First-principles data

[HSE06 hybrid DFT] C2 Si1 Ti1 (R3m), R3m order with 12% unlike pairs: calculated band gap E_g = 1.13 eV
[DFT-LDA] NbS2 (P63/mmc), started as P63/mmc: calculated band gap E_g = 0.00 eV; vs expt.: NbS2 (phase not stated): band gap = 0 eV (a metal, no gap)
[HSE06 hybrid DFT] MgCd2Zn2O5 (P1): calculated band gap E_g = 1.97 eV
[r²SCANh] Mg1 Pb3 Se4 (R3̄m), +1.5% uniaxial strain along [1-100]: calculated band gap E_g = 0.99 eV